CaZrGe (No. 129) by DFT-PBEsol -> net magnetic moment μ 0.00 μB/atom
MgZr2N (No. 166) by DFT-r2SCAN -> net magnetic moment μ 0.00 μB/atom